Calculated properties

When a (010)-oriented YWO$_{4}$ surface (C2/c) (5.5 Å thick film) is calculated with LDA (remark: doubtful: it includes the strain energy of another functional's geometry), the surface energy per unit area is 1.1 J/m^2.
Experiment gives undoped CuAlSe2 (chalcopyrite, I-42d) a band gap of 2.67 eV (298 K). When Pd replacing Cu in chalcopyrite CuAlSe$_{2}$ (1 out of 16) is calculated with HSE06, the computed width of the largest electronic gap close to E$_{F}$ is 1.333 eV, the computed energy separation between the highest filled and lowest empty states is 1.333 eV, the total spin moment per cell is 1 μ_B and the largest local spin magnetic moment μ$_{spin}$ is 0.617 μ_B.
We ran HSE06 on a (11$\bar{2}$0)-oriented BaLa$_{3}$ surface (R$\bar{3}$m) (11.2 Å thick film) and found that its E$_{vac}$ − E$_{F}$ is 2.6 eV.
We ran PET-OMat-S (machine-learned potential) on a (010)-oriented Sn$_{2}$GeSi surface (Ama2) (12.1 Å slab, dangling bonds saturated with H) (remark: doubtful: the cell's symmetry or starting geometry may have kept it from a lower structure) and found that its surface formation energy with respect to the bulk and H$_{2}$ molecules is 0.397 J/m^2.
When a (100)-oriented Hf$_{2}$ZrN surface (Cmmm) (9.6 Å thick film) is calculated with r2SCAN, the E$_{vac}$ − E$_{F}$ is 4.1 eV.
We ran HSE06 on RbAg2Cl3 (Immm) and found that its formation enthalpy is -1.1 eV per atom.
We ran HSE06 on Pd replacing Cu in MgPtCuIn (F$\bar{4}$3m) (1 out of 8) and found that its density of states within about 0.4 eV of the Fermi energy is 0.268 states/eV per atom.
We ran r2SCAN+SOC on a neutral vacancy on the Cu sublattice (next to 1 Au and 11 Cu) in AuCu$_{4}$ (Immm) (35-atom cell, Cu-rich growth conditions) (remark: doubtful: it includes the strain energy of another functional's geometry) and found that its formation energy is 1.2 eV.
When a (010)-oriented La$_{2}$FeCoCGe$_{2}$ surface (Cm) (8.0 Å thick film) is calculated with r2SCAN (remark: doubtful: it includes the strain energy of another functional's geometry), the surface energy per unit area is 1.7 J/m^2.
When a (110)-oriented Li$_{2}$CaI$_{4}$ surface (C2/m) (4.3 Å thick film) is calculated with HSE12s, the computed lowest direct band-gap energy E$_{dir}$ is 4.799 eV.
When a neutral vacancy on the Nb sublattice in LuNbN$_{2}$ (P6$_{3}$/mmc) (32-atom supercell) is calculated with r2SCAN, the mean outward relaxation of the nearest neighbours around the defect is 0.115 Å and the maximum host-atom displacement Δr$_{max}$ is 0.135 Å.
When Rb$_{2}$NaMnF$_{6}$ (I4/mmm) is calculated with DD-RSH-CAM, the computed energy separation between the highest filled and lowest empty states is 8.700 eV and the largest local spin magnetic moment μ$_{spin}$ is 3.583 μ_B.